Formula & Space group & Functional & Volume per atom [Å3/atom] \\
\hline
rhombohedral Ta3C2 & No. 166 & DFT (r2SCAN) & 12.7 \\